DFT results

ωB97M-V//ωB97X-D3(BJ) run on gas-phase dissociation SnH2(OMe2)⁺ → SnH(OMe2) + H⁺ (remark: not checked against measurements) finished: dissociation energy at 0 K = 8.92 eV
G₀W₀@r²SCAN + r²SCAN relaxation energies run on rutile MgF2 (space group P42/mnm), W on Mg's site (remark: spin-orbit coupling matters here, and is left out; less sure for a partly filled d or f shell; an unsure finite-size correction; the carriers may be the host's own; a charge may not be stable; the host's gap may be too narrow; not converged with the cell's size; not checked against measurements) finished: transition level above valence band (+4/+3) = 1.78 eV
DFT (LDA) run on polar orthorhombic (Pca21) Hf0.5Zr0.5O2 with Sc on 6.25% of the cation sites and compensating vacancies on 1.56% of the O sites, no applied stress, one SQS realization with cell contents Hf15Zr15Sc2O63 (remark: not checked against measurements) finished: lattice constant a = 5.187 Å, lattice constant b = 4.996 Å, lattice constant c = 5.024 Å
PBEsol on HSE06 geometries run on quartz (silicon dioxide) (space group P3221, No. 154), Tc replacing Si, charge +2, spin 1/2, about C2 symmetry, nucleus: Tc with 4 O at 1.74 to 1.75 Å, part of the defect and with the most spin (remark: transition-metal guests' couplings missed their lab check; the orbital term is left out, and may be large) finished: axial ⁹⁹Tc hyperfine coupling b (A∥ = a + 2b) = 112 MHz
B2GP-PLYP-D3(BJ)//ωB97X-D3(BJ) run on gaseous NiI, name: nickel monoiodide (remark: not checked against measurements; the double hybrid and the other functionals disagree; a ground state's spin is unsure; an electronic state is unsure) finished: adiabatic electron affinity = 0.50 eV
optB88-vdW//rev-vdW-DF2 run on reaction Hf(N(CH3)2)(NH2)* → Hf(HN(CH3)2)(NH)* on Hf/N-terminated HfN(100) (remark: the same calculation in rev-vdW-DF2 missed its lab check; the program warned about an electronic state) finished: activation barrier from the adsorbed reactant = 2.14 eV
ωB97M-V/SMD//B3LYP-D4 with no outer waters run on aqueous conversion of H4P2O7 (singlet, closed by a hydrogen bond from an acidic OH to another of its oxygens, protonated at phosphoryl O ×4) to H4P2O7 (singlet, protonated at phosphoryl O ×4), ligand, in any protonation state: pyrophosphate (remark: not checked against measurements) finished: standard Gibbs energy change at 25 °C = 1.4 kJ/mol
RPBE on rescaled r²SCAN geometries run on Os (space group P63/mmc), free-standing 1 nm diameter [0001] nanowire, 24 atoms per repeat, 300 K, current along the wire (remark: not checked against measurements; functionals differ widely on its moments) finished: ballistic conductance = 10.5 G₀, ballistic conductance per cross-sectional area = 1.02 ×10¹⁵ S/m², ratio to the bulk's ballistic conductance per area = 0.721, ratio to the bulk's conductivity (at the same constant relaxation time) = 0.278
r²SCAN on r²SCAN+rVV10 geometries run on 0.25 ML O(fcc)/Ir(111)-(2×2), surface Ir atom (bonded to 9 Ir, and to C and Co of the adsorbate; 1.1 Å below the adsorbate-free surface's top heavy atom; one of 2 alike) beside reacted dicobalt hexacarbonyl tert-butylacetylene (split into C10H10Co2O4 (on Ir), CO (on Ir and O) and CO2 (with O from the slab, with no bond to the surface)), θ = 0.98 nm⁻² (remark: other products may be lower) finished: Bader charge of Ir (ground state) = 0.04 e, Bader charge of Ir (with the core hole, counting its charge) = -0.13 e
DFT-r2SCAN run on dipalladium silicide (Pd2Si) (space group P-62m, No. 189), O_{i} diffusion, highest saddle point on the [001] migration path, O adjacent to 1 Si (remark: rough, from a coarse k-mesh) finished: relaxation volume = 15.3 Å³
scalar-relativistic r²SCAN run on isolated system of one neutral sodium atom and one neutral gallium atom, head-on impact, CM-frame energies, lowest electronic state obtained (remark: not checked against measurements) finished: distance of closest approach (at 1000 eV) = 0.4381 Å, distance of closest approach (at 3000 eV) = 0.2886 Å
transition-state theory on rev-vdW-DF2//r²SCAN+rVV10 (no better than guessing on published processes) run on clean (111) surface of platinum in comparison with amorphous SiO2 bearing 4.1 OH per square nanometer, initial uptake of HfCl4 after the inhibitor bis(dimethylamino)dimethylsilane (100 Pa; a full layer wherever it stays), precursor pressure of 10 Pa (remark: this method missed its lab check on sticking probabilities; first steps on ideal surfaces, not a film's selectivity; one patch of a glass that a learned potential made; the slab has a lower form; this approach missed its lab check on selectivity; uptake on Pt(111) may be too high; uptake on SiO2 is rough) finished: log10 of the uptake rate on Pt(111) over that on SiO2 (150 °C) = 1.6, log10 of the uptake rate on Pt(111) over that on SiO2 (250 °C) = 2.2
RPBE//r²SCAN+rVV10 run on LaF3(0001) surface, reaction La(CH3)2* + F* + Al(CH3)3(g) → La(CH3)3* + AlF(CH3)2(g) at a top La atom (originally bonded to 9 F), 1.33 nm² supercell (remark: not checked against measurements) finished: reaction energy of the ligand's uptake = 1.46 eV
a collision-limit estimate on CCSD(T)//PBE0-D3(BJ) run on gas-phase reaction GeH3Br → GeH2Br + H (remark: not checked against measurements) finished: log10 of an upper bound on the high-pressure rate constant in s⁻¹ (200 °C) = -21.3, log10 of an upper bound on the high-pressure rate constant in s⁻¹ (300 °C) = -14.5, log10 of an upper bound on the high-pressure rate constant in s⁻¹ (400 °C) = -9.8
PBE0-D3(BJ) run on gas-phase reaction SF2 → SF + F finished: S-F distance to the leaving ligand in the reactant = 1.592 Å, total Wiberg-Mayer bond order to the leaving ligand = 0.81, relaxed force constant of the bond that breaks = 493 N/m, Bader charge on the leaving ligand in the reactant = -0.66 e, electronic dissociation energy to unrelaxed fragments = 371 kJ/mol
scalar-relativistic ωB97M-V run on isolated system of one neutral sodium atom and one neutral nickel atom, lowest-lying state found, measured from the free-atom dissociation limit (remark: not checked against measurements) finished: interaction energy (1.6 Å apart) = 2.779 eV, interaction energy (1.8 Å apart) = 0.643 eV, interaction energy (2 Å apart) = -0.538 eV, interaction energy (2.2 Å apart) = -1.116 eV
DFT-HSE06 run on indium vacancy after addition of 3 H in the near-interface region of Al2O3 (amorphous) on In2O3(001) (bixbyite), 3.7 Å away from interface 1, within the bixbyite In2O3 (remark: one site in one model; not checked against measurements) finished: passivation reaction energy (negative if exothermic) exchanging atoms with H2 molecules (Fermi level at mid-gap of bixbyite In2O3) = -8.06 eV
DFT-r2SCAN run on GaN in the flat-layer P6_3/mmc-type hexagonal structure (planarity imposed), 4.17% of cation sites occupied by B, epitaxial constraint: wurtzite-phase (0001), biaxial strain -1%, single quasirandom configuration, Ga46B2N48 (remark: not checked against measurements) finished: lattice constant a = 3.126 Å, lattice constant c = 5.362 Å
DFT-r2SCAN run on dizinc stannate (Zn2SnO4) (space group P4122, No. 91), B replacing Zn, substitutional site 4a, coordination number 6 with O ligands, mean bond length at the site 2.13 Å finished: Bader charge of the B atom (defect charge +1) = 2.42 e
DFT-PBEsol run on a 3-atom Cu cluster on bare monoclinic HfO2(-111), unreacted with the surface (remark: the same calculation in r2SCAN+rVV10 missed its lab check; the heaped form may be barely stable, or a saddle) finished: energy of the heaped or upright form less the flat-lying form = 0.38 eV
PBE0-D3(BJ) on r²SCAN+rVV10 geometries run on amorphous SiN:H network in which H makes up 20% of the atoms (Si44N62H26 cell), one Kr atom, deepest energy well in a single cell, centered 2.19 Å from the closest atom of the undisturbed matrix, with a closest contact of 2.49 Å between Kr and H (remark: not checked against measurements; the glass is a bond-switching model) finished: solution energy (from the free gas, negative if bound) = 0.37 eV
HSE06 on r²SCAN geometries run on amorphous In-Ga-Zn oxide (In:Ga:Zn = 3:1:2), O atom (neighbours Zn at 2.00 Å (which has 4 O), Zn at 2.05 Å (4 O), In at 2.14 Å (5 O), In at 2.29 Å (4 O); 2.5 Å from the defect) at an O vacancy (charge +1; the missing O was bonded to 3 In and 1 Ga; nearest metals In at 2.0 Å, In at 2.2 Å, In at 2.3 Å, Ga at 2.9 Å and Zn at 3.2 Å) (remark: not checked against measurements; a learned potential made the glass; this form is never the stable one in HSE06) finished: isotropic ¹⁷O hyperfine coupling = -84.0 MHz, principal ¹⁷O hyperfine value (smallest in size) = -67.0 MHz, principal ¹⁷O hyperfine value (middle in size) = -67.0 MHz, principal ¹⁷O hyperfine value (largest in size) = -119 MHz
r²SCAN+rVV10 run on orthorhombic (Pca2_1) HfO2(001) ferroelectric capacitor with Ti-terminated TiN(111) electrodes at zero bias, 6 cation planes thick, rock-salt TiN strained to fit the film, abrupt single-domain model, polarization counted from cubic fluorite, at the interface that the polarization points toward (remark: not checked against measurements) finished: areal density of contacts from the film's O to the electrode's Ti = 12.7 per nm², shortest length of contacts from the film's O to the electrode's Ti = 1.98 Å, mean length of contacts from the film's O to the electrode's Ti = 2.12 Å, areal density of contacts from the film's Hf to the electrode's Ti = 28.0 per nm², shortest length of contacts from the film's Hf to the electrode's Ti = 2.84 Å, mean length of contacts from the film's Hf to the electrode's Ti = 3.30 Å
rev-vdW-DF2//r²SCAN+rVV10 run on clean tungsten (110) surface, reaction [C2H3O2]* + Mo(MeCp)(CO)2(NO) → [C2H3O2]Mo(MeCp)(CO)(NO)* + CO (Mo(MeCp)(CO)2(NO) = dicarbonyl(methylcyclopentadienyl)(nitrosyl)molybdenum) at a full inhibitor layer of acetic acid (bound by AcOH → C2H3O2* + ½ H2; 7.4 per nm²), less one molecule per cell,, surface cell area 1.48 nm² (remark: not checked against measurements; an unconfirmed saddle) finished: transition-state energy (relative to the separated reactants) = 1.86 eV, activation barrier (from the adsorbed state) = 2.28 eV
r²SCAN-D4//PBE0-D3(BJ) run on gas-phase reaction NiF2 + SiH4 → NiHF + SiH3F (remark: not checked against measurements) finished: reaction enthalpy at 298 K = -13.3 kJ/mol
DFT-r2SCAN run on an O vacancy near the interface of amorphous Al2O3 on β-Ga2O3(-201), 1.1 Å into the β-Ga2O3 from interface 1, total charge +1, reaction: H in the O vacancy → the vacancy + H on a nearby anion (remark: one path at one site in one model; not checked against measurements) finished: forward barrier = 1.52 eV
DFT-r2SCAN run on amorphous In-Zn oxide (In:Zn = 2:1), O atom (bonded to 3 In and 2 Zn; 3.88 Å from the defect) at interstitial H (charge -1; as a hydroxyl; nearest metals In at 2.5 Å, In at 2.8 Å, In at 2.8 Å, In at 3.1 Å and In at 3.4 Å) (remark: not checked against measurements; a learned potential made the glass; metals trap two of the electrons, and in HSE06 such forms are almost never as stable as charge +1; includes a lasting rearrangement of the glass; without the cell's charged background, about 0.2 eV higher per unit of positive charge; with the core hole its sign may differ) finished: initial-state O 1s binding-energy shift (relative to its element's mean in the defect-free film) = 0.22 eV, initial-state O 1s binding-energy shift (relative to the same atom without the defect) = 0.47 eV
DFT-r2SCAN run on hexagonal gallium(III) nitride, Sc replacing Ga paired with a H interstitial, charge -1, Cs symmetry, local vibrational mode: the 2nd highest of 4 finished: isotope shift of the harmonic wavenumber (D in place of the defect's H) = -376.0 cm-1, harmonic H/D wavenumber ratio (D in place of the defect's H) = 1.377
CCSD(T)//ωB97X-D3(BJ) run on gas-phase ion-pair formation e⁻ + SiH(OMe)3 → SiH(OMe)2⁺ + OCH3⁻ + e⁻ (remark: not checked against measurements) finished: thermochemical threshold energy at 0 K = 10.08 eV
ωB97M-V without VV10//ωB97X-D3(BJ) run on gaseous AgCl(N2), name: chloro(dinitrogen)silver (remark: not checked against measurements) finished: mean static electronic polarizability = 8.26 Å³
rev-vdW-DF2//r²SCAN+rVV10 run on hydroxylated rutile SnO2(110), with 4.7 terminal OH and 4.7 bridging OH per nm², after replacing 2.3 OH per nm² by Cl, reaction OH(surface) + 1/2 Cl2(g) → Cl(surface) + 1/2 O2(g) + 1/2 H2(g), 1.29 nm² supercell (remark: not checked against measurements; sensitive to the slab's thickness) finished: mean reaction energy (from zero up to this coverage) = 1.24 eV
DFT-PBEsol run on RuAl (space group Pm-3m), randomly placed Ru atoms on Al sites, 6.1 per 100 lattice sites, or 12% of the Al sites finished: density = 8.58 g/cm³, volume change from the perfect crystal with as many sites (uncertain by 0.5 points or more) = 0.6 %